DFT results

hydroxylated (101) face of α-cristobalite SiO₂ with 4.9 OH nm⁻² present as single silanols, gain peak (mostly the O-H stretch of weakly hydrogen-bonded OH bonded to Si) in the infrared difference spectrum (after less before, reacting groups only, field normal to the surface, 20 cm-1 line width) of the step O-Hf(OMe)3* + H2S → O-Hf(OMe)2(SH)* + MeOH (earlier: Hf(OMe)4 monomer binds at O-H and loses OMe as MeOH), computational cell 1.6 nm² in area
functional: r2SCAN+rVV10
remark: such values missed their lab check in r2SCAN+rVV10; the product may have lower forms
ω_harm: 3645 cm^-1